According to PBEsol, MgNiCr2O8 (C2/m) has a CBM effective mass of 2.36 m_0.